DFT results

compound & symmetry & case & method & remark & result \\
\hline
LaLuCN$_{2}$O$_{2}$ & P3m1, No. 156 & - & DFT (PBEsol) & - & static dielectric constant κ 13.1 \\
BaCuZnGa$_{2}$ & I$\bar{4}$m2, No. 119 & - & DFT (r2SCAN) & - & V/N 21.3 Å^3/atom \\
ordered BeZnTe$_{1.5}$S$_{0.5}$ & Cm, No. 8 & - & DFT (r2SCAN) & - & mean S–neighbor distance (4 nearest neighbors) 2.283 Å; mean Te–neighbor distance (4 nearest neighbors) 2.544 Å \\
CuAl & P6/mmm, No. 191 & - & PET-OMat-S (machine-learned potential) & - & softest optical mode frequency at q = 0 (negative if unstable) 107.2 1/cm \\
TaWMoRu & F-43m & - & DFT (PBEsol) & - & N(E) within ~0.2 eV of E$_{F}$ 0.747 states/eV per atom; average Fermi velocity 4.050 10⁵ m/s; shear modulus (VRH average) 121.5 GPa; E$_{VRH}$ 319.8 GPa; second-order elastic constant C$_{11}$ 457.5 GPa; second-order elastic constant C$_{12}$ 205.4 GPa \\
Na2Be2AsP & Imma & - & DFT (r2SCAN) & - & CBM effective mass 0.51 m_0 \\
TaAu & P4/nmm, No. 129 & - & DFT (r2SCAN) & without LO-TO splitting & highest phonon wavenumber at q = 0 (without LO–TO splitting) 183 1/cm \\
TiV$_{2}$Ga$_{3}$ & Cmmm, No. 65 & under uniaxial strain of +2.4% in the [010] direction & hybrid DFT (HSE06) & - & calculated bandgap energy 0.00 eV \\